First-principles data

r2SCAN gives Li2PdPt (space group P-6m2) a density of 9.60 g/cm³, an energy above competing phases of 2 meV/atom, a cohesive energy of 3.76 eV/atom and a states at Fermi level of 0.29 per eV per atom.

r²SCAN+U gives NiFeF4 (space group #65) a density of 4.52 g/cm³ and an energy above competing phases of 9 meV/atom.

r2SCAN gives YMgGa6 (space group P4/mmm) a density of 5.55 g/cm³, a cohesive energy of 3.07 eV/atom and a states at Fermi level of 0.352 per eV per atom.

r²SCAN+rVV10 predicts that Ca2PtInGaAs3 (space group #156) has a density of 6.01 g/cm³, a cohesive energy of 4.04 eV/atom and a states at Fermi level of 0.306 per eV per atom.

PBEsol predicts that Sc2CdC (space group #129) has a density of 5.24 g/cm³, an energy above competing phases of 72 meV/atom and a states at Fermi level of 0.47 per eV per atom.

r2SCAN gives CaMgZn4Al4Ge4 (space group P3m1) a density of 4.35 g/cm³, an energy above competing phases of 23 meV/atom, a cohesive energy of 3.03 eV/atom and a states at Fermi level of 0.11 per eV per atom.

Experiment gives WO3 (P21/c) a density of 7.16 g/cm³ (specific gravity) and a cohesive energy of 2439.8 kJ/mol (standard enthalpy of atomisation at 298 K). r2SCAN gives tungsten(VI) oxide (WO3) (space group #161) a density of 7.13 g/cm³, an energy above competing phases of 10 meV/atom and a cohesive energy of 6.43 eV/atom.

r²SCAN+U gives SrV10O15 (space group #64) a density of 5.00 g/cm³ and an energy above competing phases of -17 meV/atom.

r²SCAN+rVV10 predicts that RbInBr2 (space group Pnma) has a density of 4.10 g/cm³, an energy above competing phases of 18 meV/atom and a cohesive energy of 2.97 eV/atom.

PBEsol predicts that Li2Pt2As (space group #71) has a density of 9.74 g/cm³ and a states at Fermi level of 0.36 per eV per atom.

r2SCAN gives Ra3Sc2IrO9 (space group #164) a density of 8.14 g/cm³, an energy above competing phases of -39 meV/atom and a cohesive energy of 5.77 eV/atom.

r2SCAN predicts that Ba2Sr3P3H (space group #12) has a density of 4.02 g/cm³, an energy above competing phases of 10 meV/atom and a cohesive energy of 3.61 eV/atom.

vdW-DF-cx gives Sb3Te4 (space group #166) a density of 6.63 g/cm³, an energy above competing phases of 46 meV/atom and a states at Fermi level of 0.50 per eV per atom.

In experiments on CdO (rock salt, Fm-3m), the cohesive energy is 147.5 kcal/mol. In experiments on CdO (rock-salt, Fm-3m), the density is 8.15 g/cm³. r2SCAN predicts that wurtzite CdO (space group P63mc) has a density of 6.56 g/cm³, an energy above competing phases of 78 meV/atom and a cohesive energy of 3.13 eV/atom.

r2SCAN predicts that Cu2ZnS3 (space group #9) has a density of 4.44 g/cm³, a cohesive energy of 3.49 eV/atom and a states at Fermi level of 0.654 per eV per atom.

r2SCAN gives Pr2CuSn4 (space group #62) a density of 7.51 g/cm³, an energy above competing phases of -19 meV/atom and a states at Fermi level of 0.33 per eV per atom.

r²SCAN+rVV10 gives MgSi2As2Br2 (space group #166) a density of 3.79 g/cm³, an energy above competing phases of 19 meV/atom and a cohesive energy of 3.71 eV/atom.

r²SCAN+rVV10 predicts that PrBi2 (space group #14) has a density of 9.63 g/cm³, an energy above competing phases of 22 meV/atom and a states at Fermi level of 0.22 per eV per atom.

r²SCAN+rVV10 gives ThPtHg (space group #187) a density of 15.35 g/cm³, a cohesive energy of 5.17 eV/atom and a states at Fermi level of 0.449 per eV per atom.

PBEsol predicts that Tm2Au2In (space group #136) has a density of 12.91 g/cm³ and a states at Fermi level of 0.57 per eV per atom.

vdW-DF3-opt2 gives dititanium carbide (Ti2C) (space group #166) a density of 4.61 g/cm³, an energy above competing phases of 19 meV/atom and a states at Fermi level of 0.65 per eV per atom.

r2SCAN gives NbPtGe (space group #62) a density of 12.45 g/cm³, an energy above competing phases of -9 meV/atom, a cohesive energy of 5.90 eV/atom and a states at Fermi level of 0.53 per eV per atom.

r²SCAN+rVV10 gives Sn16Te7O40 (space group #1) a density of 6.47 g/cm³, an energy above competing phases of 34 meV/atom and a cohesive energy of 4.64 eV/atom.

PBEsol predicts that GaV12O6 (space group #148) has a density of 6.56 g/cm³, an energy above competing phases of 126 meV/atom and a states at Fermi level of 0.87 per eV per atom.

r²SCAN+U gives α1-chromium(II) diphosphate a density of 3.52 g/cm³ and an energy above competing phases of 39 meV/atom.

r²SCAN+U gives Mg2NiO3 (space group #12) a density of 4.66 g/cm³ and an energy above competing phases of 7 meV/atom.

r²SCAN+D4 predicts that Nb3SI7 (space group #12) has a density of 5.14 g/cm³ and an energy above competing phases of -18 meV/atom.

r²SCAN+U+rVV10 gives TlPbMn2SeBr5 (space group P21/m) a density of 6.00 g/cm³ and an energy above competing phases of 10 meV/atom.

MS2 gives SnIF (space group P4/nmm) a density of 5.45 g/cm³.

r2SCAN predicts that Si11As7 (space group #10) has a density of 2.98 g/cm³, an energy above competing phases of 30 meV/atom and a cohesive energy of 4.04 eV/atom.

r2SCAN gives half-Heusler yttrium platinum antimonide a density of 9.44 g/cm³, an energy above competing phases of -173 meV/atom and a cohesive energy of 5.47 eV/atom.

r²SCAN+rVV10 gives Cs3AsS3 (space group #198) a density of 3.65 g/cm³, an energy above competing phases of 14 meV/atom and a cohesive energy of 3.23 eV/atom.